Crystal	Symmetry	Case	Method	Remark	Result
iPrOH adsorbed on a free monolayer of MoS2	-	coverage 0.72 per nm², intact	r2SCAN+rVV10	-	Bader net charge on the adsorbed molecule or its fragments 0.00 e; adsorbate-induced shift of the vacuum level -0.05 eV
low-density amorphous structure of InGaZnO₄ at 5.53 grams per cubic centimetre	-	Ga atom (bonded to 4 O; 2.50 Å from the defect) at interstitial H (charge +1; as a hydroxyl; nearest metals Zn at 2.3 Å, Ga at 2.5 Å, In at 2.6 Å, Zn at 2.8 Å and In at 2.9 Å)	LAK on r2SCAN geometries	such values missed their lab check; a learned potential made the glass	C_Q (e²qQ/h) of ⁷¹Ga 7.1 MHz
bare (110) face of RuAl	-	F atom (bonded to Al of the surface; one of 2 alike) of reacted ClF3 (split into Cl (on Al and Ru), F (on Al and Ru) and 2 × F (on Al)), θ = 1.00 nm⁻²	PBEsol ΔSCF on r2SCAN+rVV10 geometries	its lab check passed, but had no case like this; other products may be lower	Fermi-referenced F 1s XPS binding energy calibrated to a single measured peak 684.16 eV
methyl-terminated amorphous SiO₂ with residual OH (2.8 Si-CH₃ and 1.4 OH per nm²), a model of SiOCH	-	1,2,4-triazole adsorbed, lateral cell area: 1.45 nm²	transition-state theory on rev-vdW-DF2//r2SCAN+rVV10	not checked against measurements; one patch of a glass that a learned potential made; the slab may have a lower form	molecular desorption activation energy from the local Arrhenius slope at 250 °C 0.85 eV; log10(k_des/s⁻¹) for molecular desorption at 150 °C 7.1; log10(k_des/s⁻¹) for molecular desorption at 250 °C 9.0; log10(k_des/s⁻¹) for molecular desorption at 350 °C 10.3; log10(k_des/s⁻¹) for molecular desorption at 450 °C 11.3
the reaction PO* → O* + P* on Al-terminated Al3Ta(110)	-	-	r2SCAN+rVV10//rev-vdW-DF2	the same calculation in rev-vdW-DF2 missed its lab check; the saddle is mainly another motion than the bond's breaking	activation energy from the adsorbed reactant 0.19 eV
Rb + Tc system (two neutral atoms in free space)	-	lowest potential curve found, separated-atom asymptote set to zero	scalar-relativistic r2SCAN	not checked against measurements	interaction potential at an internuclear distance of 0.3 Å 9773.2 eV; interaction potential at an internuclear distance of 0.4 Å 4635.8 eV; interaction potential at an internuclear distance of 0.45 Å 3320.2 eV; interaction potential at an internuclear distance of 0.5 Å 2367.2 eV; interaction potential at an internuclear distance of 0.6 Å 1299.7 eV; interaction potential at an internuclear distance of 0.7 Å 778.0 eV
Si2N2O	Cmc21	vacancy of Si next to interstitial H, charge -3	r2SCAN	-	atoms-in-molecules (AIM) charge of one oxygen atom 1.3 Å from the defect's center -1.53 e; atoms-in-molecules (AIM) charge of one nitrogen atom 1.8 Å from the defect's center -2.21 e; atoms-in-molecules (AIM) charge of one nitrogen atom 2.1 Å from the defect's center -2.21 e; atoms-in-molecules (AIM) charge of one nitrogen atom 2.2 Å from the defect's center -2.21 e; atoms-in-molecules (AIM) charge of one silicon atom 2.7 Å from the defect's center 3.11 e; Si Bader charge averaged over 2 atoms located 2.9 Å from the center of the defect 3.11 e
copper	Fm3̄m, cubic	Ag on Cu's site at the 1/2⟨110⟩ 60° dislocation, dislocation with b = 1/2⟨110⟩ lying along ⟨110⟩ in the (111) slip plane, defect–image distance 7.6 Å along the line	r2SCAN on PBEsol geometries	this method missed its lab check	binding energy to the dislocation (positive = attractive) 0.29 eV
otherwise hydrogen-terminated Si(001) 2x1 surface	-	reaction AsH2* + H* → AsH* + H2(g) (elimination from an adsorbed fragment; the group's H leaves with the other site's H, and its As atom bonds to that site) at the two atoms of one dimer (Si-AsH2 and Si-H), 2.36 nm² slab cell	transition-state theory on HSE06-D3(BJ)//r2SCAN+rVV10	not checked against measurements; a structure isn't fully relaxed	log10 of the rate constant in s⁻¹ at 400 °C -3.9; log10 of the rate constant in s⁻¹ at 600 °C 0.4; log10 of the rate constant in s⁻¹ at 800 °C 3.2; log10 of the rate constant in s⁻¹ at 1000 °C 5.0
amorphous In-Ga-Zn oxide (In:Ga:Zn = 3:1:2)	-	Ga atom (neighbours O at 1.82, 1.82, 1.85 and 1.88 Å; nearest metal In at 2.81 Å), defect-free, quenched sample 2	HSE06 ΔSCF on r2SCAN geometries	not checked against measurements; a learned potential made the glass	Ga 2p XPS binding energy shift vs. the mean over Ga atoms in the defect-free film 0.13 eV
surface-fluorinated α-Al₂O₃(0001), 10.2 F nm⁻²	-	reaction Al* + 3 F* + HI(g) → Al vacancy + AlF2I(g) + HF(g) at a top Al atom (originally bonded to 3 F and 3 O), with surface reconstruction, 1.37 nm² surface cell	HSE06-D3(BJ)//r2SCAN+rVV10	r2SCAN+rVV10 missed its lab check on which materials etch; the starting site has a lower form; the surface has many rebuilt forms, and lower ones may exist	energy change of the overall reaction per etched atom 4.75 eV
interstitial hydrogen in amorphous indium gallium zinc oxide (In:Ga:Zn = 1:3:6)	-	154-atom supercell, sample 7, E_F at the CBM, referenced to ½H₂	HSE06	a learned potential made the glass; the activation energy is too high, to judge by measurements	E_f + E_m (lowest formation energy, long-range migration barrier), q = +1 0.63 eV
Al-substituted polar orthorhombic HfO₂ with Al on 18.8% of cation sites and 4.69% of the O sites vacant to compensate it	-	zero external stress, random alloy modelled by one Hf₂₆Al₆O₆₁ SQS	r2SCAN	not checked against measurements; the polar phase is strongly distorted; the cell is held, and may deform if free	average high-frequency dielectric constant ε_∞ 4.38
rutile tin dioxide	-	Al-for-Sn substitution (Al_Sn), using elemental reference phases for the atomic chemical potentials	r2SCAN with HSE06 band edges	not checked against measurements	defect formation energy at mid-gap -1.31 eV; q minimizing the formation energy E_f(q) at E_F = E_g/2 above the VBM -1 e
HfZrO4	Pc	Co on Hf's site, net spin 3 μB at charge -2 and 2 μB at charge -3	DD-r2SCAN	the host also self-traps holes; such values missed their lab check	spectral width of the emission at T = 0 K (h⁺ capture, initial q = -3) 0.51 eV
dissociation of adsorbed CH into C* and H* on Rh(111)	-	-	optB88-vdW//rev-vdW-DF2	the same calculation in rev-vdW-DF2 missed its lab check	activation energy from the adsorbed reactant 1.09 eV
the gas-phase dissociation AlOF2⁺ → AlF2 + O⁺	-	-	ωB97M-V//ωB97X-D3(BJ)	not checked against measurements; unsure, as CCSD(T) disagrees	energy change on dissociation at 0 K 6.39 eV
dissociative electron capture by gaseous SiF₂ to give SiF⁻ and atomic fluorine	-	-	ωB97M-V//ωB97X-D3(BJ)	not checked against measurements	E_th (thermochemical, 0 K) 5.92 eV
gaseous [AlEtCl2]2	-	-	PBE0-D3(BJ)	-	Al-C bond length (central atom to ligand) 1.935 angstrom; min. d(Al-Cl) (central atom–ligand) 2.099 angstrom; longest Al–Cl distance from central atom to ligand 2.291 angstrom; intrinsic atomic orbital charge on the central Al 0.96 e; Q_Bader of the central Al 2.36 e; central atom–central atom distance 3.209 angstrom
the gas-phase oxidative addition Co(CH2CHCH2)(CO)2 + Si2H6 → Co(CH2CHCH2)(SiH3)2(CO)2	-	-	transition-state theory with Eckart tunneling on ωB97M-V//ωB97X-D3(BJ)	this method missed its lab check on rates; may be far slower at low pressure	decadic logarithm of the reaction rate constant in cm³ per molecule per second at 100 °C in the high-pressure limit -19.4; decadic logarithm of the reaction rate constant in cm³ per molecule per second at 200 °C in the high-pressure limit -18.4; decadic logarithm of the reaction rate constant in cm³ per molecule per second at 300 °C in the high-pressure limit -17.7; decadic logarithm of the reaction rate constant in cm³ per molecule per second at 400 °C in the high-pressure limit -17.2
fluorite-type cobalt disilicide	-	Al-for-Co substitution (Al_Co)	PBEsol	not checked against measurements	ΔE_f at a hydrostatic volume change ΔV/V_0 = -1.5% 195 meV; ΔE_f at a hydrostatic volume change ΔV/V_0 = +1.5% -193 meV; change in defect formation energy at -2% biaxial strain in the (001) plane 182 meV; change in defect formation energy at +2% biaxial strain in the (001) plane -234 meV; formation energy change ΔE_form (uniaxial stress ∥ [100], -1% strain) 28 meV; formation energy change ΔE_form (uniaxial stress ∥ [100], +1% strain) -33 meV
wz-Al₀.₈₃Sc₀.₁₇N with a cation-site La concentration of 8.33%	-	stress-free, single Al₃₆Sc₈La₄N₄₈ special quasirandom structure, collective polarization reversal through the hexagonal-BN-like intermediate	r2SCAN+rVV10	this method missed its lab check; real films switch at far lower fields	intrinsic E_c from the steepest slope of the path (forward) 24.8 MV/cm; intrinsic coercive field for backward switching, from the steepest slope of the energy path 26.5 MV/cm
the aqueous cleavage of the Si-H bond of Si(GeH3)(OH)2-H (a cluster model of SiGe) by water	-	3 further explicit waters, in pure water, associative path	PBE0-D3(BJ)/SMD//B3LYP-D4	this method missed its lab check	ΔG‡ at 25 °C (maximum rise in G from the reactants or any prior minimum) 87.9 kJ/mol; log10 of the pseudo-first-order Eyring rate constant per bond in s⁻¹ at 25 °C in pure water -2.6
N on O's site in amorphous In-Ga-Zn oxide (In:Ga:Zn = 2:2:1)	-	mean over 4 sites with 1 In + 2 Ga around the replaced O	HSE06	a learned potential made the glass; not checked against measurements, and a related check on crystals missed	ε(+1/-1) − E_v 1.55 eV
dissociation of adsorbed SiH₂F₂ into SiHF₂* and H* on Si-terminated t-WSi₂(112) (tetragonal)	-	-	RPBE//rev-vdW-DF2	not checked against measurements	reaction energy with each species adsorbed separately -1.11 eV
SiH₂OCH(CH₃)₂ on the Si/Ti-terminated C54 TiSi₂(131) surface (a < b < c setting)	-	-	r2SCAN+rVV10//rev-vdW-DF2	the same calculation in rev-vdW-DF2 missed its lab check	formation energy w.r.t. CH₄(g) + H₂O(g) + SiH₄(g) + H₂(g) -0.70 eV
dissociation of adsorbed SiI₃OC(CH₃)(CHC(CH₃)(O)) into adsorbed acetylacetonate (acac) and adsorbed SiI₃ on the Ni/Si-terminated (111) surface of NiSi	-	acac: acetylacetonate	r2SCAN+rVV10//rev-vdW-DF2	the same calculation in rev-vdW-DF2 missed its lab check; a lower, chelated state may have been missed; only an estimate, as no saddle converged	activation energy from the adsorbed reactant 0.77 eV
β-Si3N4	P63/m	As on N's site, charge +2, on the N site with 3 Si at 1.73 Å, atom: As with 1 N at 2.05 Å and 3 Si at 2.24 Å, part of the defect	HSE06 ΔSCF on r2SCAN geometries	such values missed their lab check	As 3d core-level shift with respect to As_Si in the +1 charge state -2.04 eV
the asymmetric 44.4° grain boundary (1 -11 5)/(-1 -1 1) (Σ21) in bcc W	-	-	r2SCAN	-	circumradius of the largest empty Delaunay sphere through the nuclei 2.21 angstrom
amorphous InZnO_x (In/Zn = 1/3)	-	O atom (bonded to 1 In and 3 Zn; 3.72 Å from the defect) at interstitial H (charge -1; as H on metal; nearest metals Zn at 1.7 Å, In at 1.9 Å, Zn at 2.6 Å, Zn at 2.8 Å and Zn at 3.2 Å)	LAK on r2SCAN geometries	such values missed their lab check; a learned potential made the glass; usually not the lowest form at this charge	oxygen-17 quadrupolar coupling C_Q -2.42 MHz
F-terminated m-ZrO₂(1̄11) (18.0 F nm⁻²)	-	ligand transfer F* + Hacac → acac* + HF, which hands acac to a top Zr atom (originally bonded to 5 F and 3 O), lateral cell area of 1.33 nm²	HSE06-D3(BJ)//r2SCAN+rVV10	not checked against measurements; other bonds change too; the starting site has a lower form; the surface is metastable, as it has a lower form	overall reaction energy, separated reactants to separated products -0.34 eV; energy of the adsorbed product state with respect to the separated reactants -0.99 eV; ΔE_des of the gaseous product 0.65 eV
e + NiCl(NH₂) → NH₂ + NiCl+ + 2e (dissociative ionization, gas phase)	-	-	r2SCAN-D4//ωB97X-D3(BJ)	not checked against measurements	E_th (thermochemical, 0 K) 12.26 eV